## hexagonal ZnS, Sb<sub>Zn</sub> defect, 5.56% Sb-doped
DFT (LDA) results
theoretical largest gap near E<sub>F</sub>: 1.362 eV
theoretical energy separation between the highest filled and lowest empty states: 0.000 eV
measured: undoped ZnS (2H, P63mc): band gap 3.91 eV (2 K, gap at Gamma)

## RbAuCdS<sub>2</sub> in Pcca, Au<sub>Cd</sub><sup>0</sup> defect, calculated in a cell of 40 atoms
r2SCAN+D3(BJ) results
theoretical largest gap near E<sub>F</sub>: 1.789 eV
theoretical energy separation between the highest filled and lowest empty states: 0.260 eV
measured: undoped RbAuCdS2 (orthorhombic): band gap 2.81 eV

## TlSbSe<sub>2</sub> in P1, S<sub>Se</sub> defect (site 2 of 4), 1/24 substitution
DFT (r2SCAN) results
theoretical largest gap near E<sub>F</sub>: 0.941 eV
theoretical energy separation between the highest filled and lowest empty states: 0.941 eV
measured: undoped TlSbSe2 (monoclinic, P21): band gap 0.82 eV (single crystal)

## MgSnC2O6 in R-3, neutral Sn vacancy, 40-atom cell
vdW-DF2 results
theoretical largest gap near E<sub>F</sub>: 2.111 eV
theoretical energy separation between the highest filled and lowest empty states: 2.111 eV

## Rb2ZrF6 in P-3m1
hybrid DFT (HSE06) results
theoretical largest gap near E<sub>F</sub>: 9.238 eV
theoretical energy separation between the highest filled and lowest empty states: 9.238 eV

## Ga<sub>6</sub>P<sub>5</sub>Sb in P3m1, Va<sub>Ga</sub><sup>0</sup> defect (site 5 of 6), calculated in a cell of 48 atoms
HISS results
remark: doubtful: the moment doesn't fit the electron count, so bands are partly filled on this k-mesh
theoretical largest gap near E<sub>F</sub>: 0.377 eV
theoretical energy separation between the highest filled and lowest empty states: 0.000 eV
net spin magnetization integrated over the cell: 2 μ_B
largest local spin magnetic moment μ<sub>spin</sub>: 0.354 μ_B

## LaGaSe<sub>2</sub> in C2, Se<sub>Ga</sub><sup>0</sup> defect, calculated in a cell of 32 atoms
hybrid DFT (HSE06) results
theoretical largest gap near E<sub>F</sub>: 0.232 eV
theoretical energy separation between the highest filled and lowest empty states: 0.000 eV

## Mg<sub>2</sub>Pb<sub>5</sub>S<sub>7</sub> in C2/m
DFT (r2SCAN) results
theoretical largest gap near E<sub>F</sub>: 0.405 eV
theoretical energy separation between the highest filled and lowest empty states: 0.405 eV

## RbKMgCl4 in I4mm, Bi substituting for Mg, 1 in 5
DD-RSH-CAM results
remark: doubtful
theoretical largest gap near E<sub>F</sub>: 3.849 eV

## MgCd<sub>2</sub>Hg<sub>2</sub>S<sub>5</sub> in I-4m2, Sb<sub>Mg</sub> defect, 1/5 substitution
hybrid DFT (HSE06) results
theoretical largest gap near E<sub>F</sub>: 1.231 eV
theoretical energy separation between the highest filled and lowest empty states: 0.000 eV

## NbOBr3 in P-421m
r2SCAN+rVV10 results
theoretical largest gap near E<sub>F</sub>: 2.230 eV
theoretical energy separation between the highest filled and lowest empty states: 2.230 eV

## Sn<sub>2</sub>O<sub>3</sub> in C2/m, Va<sub>O</sub><sup>0</sup> defect (site 1 of 3), calculated in a cell of 30 atoms
BLYP results
theoretical largest gap near E<sub>F</sub>: 0.722 eV
theoretical energy separation between the highest filled and lowest empty states: 0.722 eV

## InAl2As3 in P1, C substituting for As (site 6 of 6), 1 in 12
DFT (r2SCAN) results
theoretical largest gap near E<sub>F</sub>: 1.280 eV
theoretical energy separation between the highest filled and lowest empty states: 0.000 eV

## CsRbTl<sub>2</sub>I<sub>4</sub> in P2/m, Pb<sub>Tl</sub> defect (site 1 of 2), 1/8 substitution
GW (G₀W₀@r2SCAN) results
remark: doubtful
theoretical largest gap near E<sub>F</sub>: 2.230 eV

## thortveitite-type In2Ge2O7 in C2/m, Rh substituting for In, 1 in 6
DFT (r2SCAN) results
theoretical largest gap near E<sub>F</sub>: 1.435 eV
theoretical energy separation between the highest filled and lowest empty states: 1.435 eV
measured: undoped In2Ge2O7 (C2/m): band gap 4.43 eV

## Zn<sub>7</sub>S<sub>4</sub>Se<sub>3</sub> in R3m, P<sub>S</sub> defect (site 1 of 4), 25% P-doped
HSEsol results
remark: doubtful: the moment doesn't fit the electron count, so bands are partly filled on this k-mesh
theoretical largest gap near E<sub>F</sub>: 1.243 eV
theoretical energy separation between the highest filled and lowest empty states: 0.000 eV
net spin magnetization integrated over the cell: 0.556 μ_B
largest local spin magnetic moment μ<sub>spin</sub>: 0.309 μ_B